| crystal | space group | system | method | remark | result |
|---|---|---|---|---|---|
| ZnSnP2 | P-4m2 | at 4 GPa | r2SCAN meta-GGA | - | relative volume variation -4.726 % |
| Sb4 Se3 | R3̄m | +2% axial strain along [11̄00] at fixed cross-section | rev-vdW-DF2 | - | lowest zone-center optical phonon frequency (negative if imaginary) 27.41 cm-1 |
| NbMo3S8 | R3m | - | rVV10 | - | density of states within about 0.4 eV of the Fermi energy 0.371 states/eV per atom; maximum phonon frequency at Γ (simulation cell) 395.2 cm-1 |
| Ba2 O3 Sr1 | Cmcm | - | MACE-MPA-0 (machine-learned potential) | - | atomic volume 20 Å³/atom |
| Ca1 Ge1 Pt1 Si2 | I4mm | - | DFT (PBEsol) | - | c33 175.6 GPa; c44 44.64 GPa; Poisson's ratio νH in the Hill approximation 0.331; speed of sound (longitudinal, polycrystalline) 4.860 km s⁻¹; speed of sound (shear waves, polycrystal) 2.442 km s⁻¹; Debye temperature derived from elastic moduli 310.4 K |
| YSi2 | P6/mmm | +1.6% uniaxial strain along [0001], other dimensions held | DFT-LDA | - | density of states within about 0.2 eV of the Fermi energy 0.567 states/eV per atom; average Fermi velocity 7.085 10⁵ m/s; strain energy Es 2.263 meV per atom; axial stress under uniaxial loading (tensile positive) 2.266 GPa |
| Br3 Cl1 H3 I2 Li2 Na1 | P1 | - | DFT (PBEsol) | doubtful | electron band mass 0.37 m_0 |
| chalcopyrite AgTlSe₂ | I4̄2d | (100) biaxial strain, ε∥ = -2.25%, ε⊥ = 0 | DFT (PBEsol) | without LO-TO splitting | maximum zone-center phonon frequency (no LO-TO splitting) 193 cm-1 |